Computed values

DFT-PBEsol gives HfIr3 (space group Pm-3m) (+2.25% shear strain between [001] and [110]) (remark: without LO-TO splitting) a top zone-centre optical mode of 182 cm^-1.

MACE-MPA-0 (machine-learned potential) predicts that Au2Nb2Ti (space group No. 139) has a Voigt–Reuss–Hill shear modulus of 57.37 GPa, a Young's modulus (Voigt–Reuss–Hill average) of 156.0 GPa, a single-crystal elastic constant C11 of 230.7 GPa, a single-crystal elastic constant C12 of 185.6 GPa, a single-crystal elastic constant C13 of 141.1 GPa and a single-crystal elastic constant C33 of 265.0 GPa.

DFT-HSE06 gives Sn3Zn2SeSTe3 (space group Cm) a mean atomic volume of 31.4 Å3/atom.

DFT-HSE06 predicts that MgGa4 (space group I4/m) (remark: doubtful: it includes the strain energy of another functional's geometry) has a formation energy from the elements of -0.03 eV/atom.